Compound  Case  Method  Remark  Result
NH2/NH-terminated β-Si3N4(0001) (6.0 NH2 nm⁻², 6.0 NH nm⁻²)  band of the Si-N stretch of NH2 bonded to Hf and Si (the lower in wavenumber of 2 such; one mode per cell) at the reacting site after the step N-H* + N-HfCl3* → (N)2HfCl2* + HCl (earlier: HfCl4 binds at N-H and loses Cl as HCl), cell area 1.5 nm²  PBEsol  another conformer than in r2SCAN+rVV10; the product may have lower forms  d_avg of the bonds involved in the stretching mode 1.786 Å
OH-terminated SiO2(101) (α-cristobalite, single silanols, 4.9 OH nm⁻²)  etch step (*NH)SiF(CH3)2 + HF(g) + NH3(g) → *NH2 + NH3(g) + SiF2(CH3)2(g) (HF breaking the last Si-N back bond, with NH3 as the proton's relay), 1.63 nm² surface cell  HSE06-D3(BJ)//r2SCAN+rVV10 with a ωB97M-V cluster correction  not checked against measurements  overall reaction energy (isolated reactants to isolated products) -0.49 eV; reaction energy from separated reactants to adsorbed products -1.23 eV; E(both gaseous products desorbed) − E(both adsorbed) 0.73 eV